Simulation summary

Q: What does PBE+D3(BJ) give for a 2D sheet of CdGeI4 [No. 6] (3-layer stack)?
A: The cleavage energy Ecl is 0.22 J/m^2.

Task: estimate the r2SCAN meta-GGA result for PtAuSn2 [P-3m1].
Answer: density of states within about 0.4 eV of the Fermi energy 0.390 states/eV per atom

Task: estimate the r2SCAN meta-GGA result for Mg4PBr5 [No. 189].
Answer: a 7.747 angstrom, c 5.416 angstrom, volumetric mass density 3.112 g/cc, mean nearest-neighbour distance 2.562 angstrom and minimum distance between any two atoms 2.447 angstrom

Q: What does DFT (PBE) give for MgZnO2 [No. 160] (+3% in-plane biaxial strain, (0001)-oriented (pseudocubic {111}))?
A: The a is 3.369 angstrom and the c is 15.56 angstrom.

Q: What does DFT-LDA give for the (110) facet of tetragonal tungsten silicide (t_film = 11.3 Å)?
A: The electron work function is 4.44 eV.
When WSi2 (I4/mmm) is measured, the work function is 4.7 eV (approximate mid-value of reported values).

Task: estimate the SevenNet-0 (machine-learned potential) result for RuRhAl2 [P4/mmm].
Answer: c44 62.83 GPa

Task: estimate the DFT (PBEsol) result for the (010) facet of HfIn [No. 62] (t_film = 8.2 Å).
Answer: mean nearest-neighbour distance 2.874 angstrom, geometric slab thickness excluding atomic radii 6.790 angstrom and minimum distance between any two atoms 2.796 angstrom

Q: What does PBE+D3(BJ) give for a neutral hydrogen interstitial in alpha-PbO2-type germanium(IV) oxide (Ge-rich limit, 24-atom supercell) (remark: doubtful: it includes the strain energy of another functional's geometry)?
A: The defect formation enthalpy ΔHf is 1.46 eV.

Q: What does r2SCAN meta-GGA give for L12 Ni3Fe [No. 221] (remark: doubtful: it includes the strain energy of another functional's geometry)?
A: The E_f is -0.12 eV/atom.

Q: What does DFT-LDA give for a 2D sheet of SnMgO2 [No. 39] (2-layer stack) (remark: doubtful: the cell isn't fully relaxed)?
A: The electron affinity χ is 3.99 eV.

Task: estimate the PET-OMat-S+D3(BJ) (machine-learned potential) result for Ti substituting for Bi in BiSbTe3 [R3m] (1 in 7).
Answer: substitution energy E_sub -0.86 eV

Task: estimate the DFT (PBE) result for GeSiO4 [C2221].
Answer: E_f -2.20 eV/atom